## tetragonal SrTaO3 (P4/mbm, tetragonal)
LDA results
elastic modulus C33: 455.8 GPa
elastic modulus C44: 62.18 GPa
Poisson's ratio ν_H in the Hill approximation: 0.302
polycrystalline longitudinal sound velocity: 6.174 km/s
transverse elastic wave velocity in the polycrystal: 3.291 km/s
θ_D from the mean sound velocity: 470.9 K

## monoclinic ordered SrGaAlTe0.5S3.5 (Cm, monoclinic), uniaxial [100] strain of -2.4%
r2SCAN results
min. optical phonon freq. at Γ (imag. as negative): 49.84 cm^-1
mean high-frequency relative permittivity: 4.814
mean long-wavelength refractive index: 2.194

## NbMn (Pm-3m)
LDA results
formation energy: -0.14 eV/atom

## trigonal PtPbPO6 (P312, trigonal)
HSE06 results
elastic modulus C33: 145.2 GPa
elastic modulus C44: 56.41 GPa
Poisson's ratio ν_H in the Hill approximation: 0.292
polycrystalline longitudinal sound velocity: 5.277 km/s
transverse elastic wave velocity in the polycrystal: 2.862 km/s
θ_D from the mean sound velocity: 419.9 K